The reaction [C2H3O2]* + Ru(PhEt)(Et-chd) → [C2H3O2]Ru(PhEt)* + Et-chd (Ru(PhEt)(Et-chd) = (1-ethyl-1,4-cyclohexadiene)(ethylbenzene)ruthenium) at a full inhibitor layer of acetic acid (bound by AcOH → C2H3O2* + ½ H2; 7.6 per nm²), less one molecule per cell, on pristine Ru(0001) (1.57 nm² surface unit cell, gas-phase pressure of 10 Pa) was studied in transition-state theory on rev-vdW-DF2//r²SCAN+rVV10 (remark: not checked against measurements; from a constrained structure, not a true saddle; with estimated vibrations), where its log10 of the reaction probability per collision (250 °C) equals -25.3.
The reaction [C3H4F3S]* + MoO2Cl2 → Cl* + [C3H4F3S]MoO2Cl at a full inhibitor layer of CF3C2H4SH (bound by CF3C2H4SH → C3H4SF3* + ½ H2; 5.6 per nm²) on pristine TiN(100) (supercell area of 1.78 nm²) was studied in optB88-vdW//r²SCAN+rVV10 (remark: not checked against measurements; other bonds change too), where its reaction energy (from the separated reactants to the separated products) equals 0.37 eV.
Triethylaluminium adsorbed on a full inhibitor layer of butanethiol (bound by BuSH → C4H9S* + ½ H2; 6.1 per nm²) on bare Cu(111) (1.48 nm² cell) was studied in transition-state theory on optB88-vdW//r²SCAN+rVV10 (remark: not checked against measurements; with estimated vibrations), where its log10 of the rate constant of molecular desorption in s⁻¹ (150 °C) equals 10.7, its log10 of the rate constant of molecular desorption in s⁻¹ (250 °C) equals 12.0 and its log10 of the rate constant of molecular desorption in s⁻¹ (350 °C) equals 12.9.
The reaction Hf(NMe2)4 → C8H23HfN4* + H* (by C-H scission; Hf(NMe2)4 = tetrakis(dimethylamido)hafnium) at a full inhibitor layer of tris(dimethylamino)(methyl)silane (bound by SiMe(NMe2)3 → SiC5H15N2* + C2H6N*; 1.3 per nm²), less one molecule per cell, on pristine W(110) (1.48 nm² surface unit cell, gas-phase pressure of 10 Pa) was studied in transition-state theory on r²SCAN+rVV10 (remark: not checked against measurements; with estimated vibrations), where its Arrhenius activation energy of the reaction from the adsorbed state (250 °C) equals 0.36 eV, its log10 of the prefactor of the reaction from the adsorbed state in s⁻¹ (250 °C) equals 13.1, its log10 of the rate constant of the reaction from the adsorbed state in s⁻¹ (250 °C) equals 9.6, its log10 of the reverse rate constant in s⁻¹ (250 °C) equals 3.1 and its log10 of the reaction probability per collision (250 °C) equals 0.0.
Within RPBE//r²SCAN+rVV10, the reaction HfCl4 → HfCl3* + Cl* on bare RuO2(110) (1.18 nm² cell) (remark: r2SCAN+rVV10 missed its lab check on barriers; its electronic state is in doubt; r2SCAN+rVV10's magnetism here may be an artefact) is found to have an activation barrier (from the adsorbed state) of 0.22 eV and a transition-state energy (relative to the separated reactants) of -0.87 eV.
Within rev-vdW-DF2//r²SCAN+rVV10, the reaction [C4H9S]* + Hf(NMe2)4 → NMe2* + [C4H9S]Hf(NMe2)3 (Hf(NMe2)4 = tetrakis(dimethylamido)hafnium) at a full inhibitor layer of butanethiol (bound by BuSH → C4H9S* + H*; 0.8 per nm²) on adsorbate-free amorphous HfO2 (supercell area of 1.19 nm²) (remark: not checked against measurements; in the adsorbed product the ligand only bridges to the surface; one patch of a glass that a learned potential made) is found to have a reaction energy (from the separated reactants to the adsorbed products) of -0.75 eV.
The reaction HfCp2Me2 → C12H15Hf* + H* (by C-H scission; HfCp2Me2 = bis(cyclopentadienyl)dimethylhafnium) on bare Mo(110) (1.12 nm² cell) was studied in r²SCAN+rVV10 (remark: this method missed its lab check on barriers; a lower path may exist; other bonds change too; the saddle may be that of another motion), where its transition-state energy (relative to the separated reactants) equals -1.08 eV.
The reaction Ru(PhEt)(Et-chd) → Ru(PhEt)* + Et-chd* (with further changes of bonds; Ru(PhEt)(Et-chd) = (1-ethyl-1,4-cyclohexadiene)(ethylbenzene)ruthenium) on pristine C54-TiSi2(001) (1.57 nm² surface unit cell, gas-phase pressure of 10 Pa) was studied in transition-state theory on optB88-vdW//r²SCAN+rVV10 (remark: r2SCAN+rVV10 missed its lab check on sticking probabilities; a higher saddle may lie on the way; crowded by its periodic images; other bonds change too; the adsorbed molecule has a nearly broken bond; the saddle may be that of another motion; the slab has a lower form), where its log10 of the rate constant of the reaction from the adsorbed state in s⁻¹ (250 °C) equals 6.4.
The reaction Ru(EtCp)2 → RuC14H17* + H* (Ru(EtCp)2 = bis(ethylcyclopentadienyl)ruthenium) at a full inhibitor layer of aniline (bound by aniline → C6H6N* + H*; 1.4 per nm²), less one molecule per cell, on amorphous SiO2 dried to 1.4 free OH per nm², with strained Si atoms exposed (1.45 nm² surface unit cell, gas-phase pressure of 10 Pa) was studied in transition-state theory on ωB97M-V//r²SCAN+rVV10 (remark: not checked against measurements; an unconfirmed saddle; crowded by its periodic images; one patch of a glass that a learned potential made; the slab has a lower form; with estimated vibrations), where its Arrhenius activation energy of the reaction from the adsorbed state (250 °C) equals 0.95 eV and its log10 of the rate constant of the reaction from the adsorbed state in s⁻¹ (250 °C) equals 1.9.
Within HSE06-D3(BJ)//r²SCAN+rVV10, the reaction MoF6 → MoF5* + F* (opening one of the surface's Si-N bonds) on β-Si3N4(0001) with 6.0 Si-H and 6.0 NH per nm² (1.50 nm² cell) (remark: r2SCAN+rVV10 missed its lab check on barriers; includes a rearrangement of the surface; the adsorbed molecule has a nearly broken bond; the path was followed in a higher electronic state) is found to have an activation barrier (from the adsorbed state) of 4.19 eV.
Within ωB97M-V//r²SCAN+rVV10, the reaction Ru(dmbd)(CO)2* + H2 → Ru(dmbd)(CO)(H2)* + CO on hydroxylated monoclinic ZrO2(-111), with 4.5 bridging OH per nm², carrying the product of Ru(dmbd)(CO)3 → Ru(dmbd)(CO)2* + CO (supercell area of 1.33 nm²) (remark: not checked against measurements) is found to have an activation barrier (from the adsorbed state) of 1.80 eV, a transition-state energy (relative to the separated reactants) of 1.59 eV, a reaction energy (from the separated reactants to the adsorbed products) of 0.96 eV, a reaction energy (from the separated reactants to the separated products) of 0.99 eV and a desorption energy of the gaseous product of 0.03 eV.
The reaction Co(C5H5)* + H2 → CoH(C5H5)* + H* (with that H on an atom that held the fragment) on Cu2O(100) with 5.6 bridging OH per nm² (a model of copper's native oxide), carrying the product of O-H* + CoCp2 → O-Co(C5H5)* + CpH (supercell area of 1.43 nm²) was studied in rev-vdW-DF2//r²SCAN+rVV10 (remark: not checked against measurements; a bond of the adsorbed molecule is much longer than in the gas; a spin crossing wasn't calculated; the precursor's own reaction is doubtful), where its activation barrier (from the adsorbed state) equals 0.72 eV.
The reaction O-H* + Ru(cymene)(chd) → O-Ru(cymene)(chd·H)* (Ru(cymene)(chd) = (1,3-cyclohexadiene)(p-cymene)ruthenium) on non-crystalline Ta2O5 with 4.7 surface OH groups per square nanometer (supercell area of 1.27 nm²) was studied in ωB97M-V//r²SCAN+rVV10 (remark: r2SCAN+rVV10 missed its lab check on barriers; a lower path may exist; one patch of a glass that a learned potential made; the slab has a lower form), where its activation barrier (from the adsorbed state) equals 1.08 eV and its transition-state energy (relative to the separated reactants) equals -0.55 eV.
Within transition-state theory on HSE06-D3(BJ)//r²SCAN+rVV10, the reaction Si-H* + GeCl4 → Si-GeCl3* + HCl on Si(110), with one H on each top Si atom (1.25 nm² cell, gas at 10 Pa) (remark: r2SCAN+rVV10 missed its lab check on sticking probabilities; with estimated vibrations) is found to have a log10 of the net rate per site in s⁻¹, ignoring competing reactions (150 °C) of -23.3, a log10 of the net rate per site in s⁻¹, ignoring competing reactions (250 °C) of -18.8, a log10 of the net rate per site in s⁻¹, ignoring competing reactions (350 °C) of -15.7 and a log10 of the net rate per site in s⁻¹, ignoring competing reactions (450 °C) of -13.5.
Within HSE06-D3(BJ)//r²SCAN+rVV10, the reaction O-[C3H9Si]* + MoCl5 → O-MoCl4* + [C3H9Si]Cl at a full inhibitor layer of (dimethylamino)trimethylsilane (bound by SiMe3(NMe2) + H* → SiC3H9* + C2H7N; 2.7 per nm²), less one molecule per cell, on a-MoO3 surface (4.1 OH nm⁻²) representing the native oxide of molybdenum (supercell area of 1.46 nm²) (remark: not checked against measurements; its electronic state is in doubt; may be too low, as electrons probably enter the slab's coarsely sampled conduction band; one patch of a glass that a learned potential made) is found to have a transition-state energy (relative to the separated reactants) of 1.72 eV and an activation barrier (from the adsorbed state) of 2.98 eV.
Within transition-state theory on r²SCAN+rVV10, tricarbonyl(trimethylenemethane)ruthenium adsorbed on a full inhibitor layer of 3-hexyne (bound by hexyne + H* → C6H11*; 2.8 per nm²), less one molecule per cell, on wz-CoO(0001) with 5.7 bridging OH nm⁻², as a model of the native oxide on cobalt (1.40 nm² surface unit cell, gas-phase pressure of 10 Pa) (remark: not checked against measurements; with estimated vibrations) is found to have a log10 of the equilibrium fractional coverage by the intact molecule, ignoring reactions (250 °C) of -7.7.
MoO2Cl2 adsorbed on hydroxylated rutile SnO2(110), with 4.7 terminal OH and 4.7 bridging OH per nm² (1.29 nm² cell) was studied in transition-state theory on rev-vdW-DF2//r²SCAN+rVV10 (remark: not checked against measurements; sensitive to the slab's thickness), where its Arrhenius activation energy of molecular desorption (250 °C) equals 0.58 eV, its log10 of the rate constant of molecular desorption in s⁻¹ (150 °C) equals 10.7, its log10 of the rate constant of molecular desorption in s⁻¹ (250 °C) equals 12.1 and its log10 of the rate constant of molecular desorption in s⁻¹ (350 °C) equals 12.9.
Within transition-state theory on optB88-vdW//r²SCAN+rVV10, the reaction Hf(NMe2)4 → Hf(NMe2)3* + NMe2* (Hf(NMe2)4 = tetrakis(dimethylamido)hafnium) at a full inhibitor layer of aniline (bound by aniline → C6H6N* + H*; 3.6 per nm²), less one molecule per cell, on bare CoSi2(111), ending in a Si-Co-Si trilayer (1.10 nm² cell, gas at 10 Pa) (remark: not checked against measurements; from a constrained structure, not a true saddle; with estimated vibrations) is found to have a log10 of the rate constant of the reaction from the adsorbed state in s⁻¹ (250 °C) of -20.3.
The reaction RuO4 → Ru* + O* + O* + O* + O* (in which further bonds part too) on pristine Ta(110) (supercell area of 1.23 nm²) was studied in RPBE//r²SCAN+rVV10 (remark: not checked against measurements; other bonds change too), where its reaction energy (from the separated reactants to the adsorbed products) equals -13.56 eV.